According to r²SCAN, CaSnO3 (Imma) has a ρ of 5.49 g/cc and an atomisation energy per atom of 5.24 eV atom⁻¹. Measurements on CaSnO3 (perovskite type, Pnma) find a density of 5.572 g/cm³ (X-ray cell volume). According to r²SCAN, Cu5Zn2Ga (I4/mmm) has a ρ of 8.74 g/cc, an atomisation energy per atom of 3.24 eV atom⁻¹ and a density of states at the Fermi level of 0.246 per eV per atom. At the r²SCAN level, LiMoBeB3 (Pmm2) shows a ρ of 4.44 g/cc, an atomisation energy per atom of 5.07 eV atom⁻¹ and a density of states at the Fermi level of 0.282 per eV per atom. According to r²SCAN, Ag2ScInF12 (No. 2) has a ρ of 4.30 g/cc, an energy relative to competing phases of 15 meV atom⁻¹ and an atomisation energy per atom of 3.75 eV atom⁻¹. At the r2SCAN+rVV10 level, RbGeBr3 (No. 9) shows a ρ of 3.90 g/cc, an energy relative to competing phases of 11 meV atom⁻¹ and an atomisation energy per atom of 3.05 eV atom⁻¹. According to r²SCAN, Sr2HgWO6 (No. 12) has a ρ of 7.69 g/cc, an energy relative to competing phases of 89 meV atom⁻¹ and an atomisation energy per atom of 5.29 eV atom⁻¹. According to r2SCAN+rVV10, TaSCl2 (No. 12) has a ρ of 5.21 g/cc, an energy relative to competing phases of 228 meV atom⁻¹ and an atomisation energy per atom of 4.78 eV atom⁻¹. According to r²SCAN, K2Pd3O4 (No. 69) has a ρ of 5.06 g/cc and an atomisation energy per atom of 3.70 eV atom⁻¹.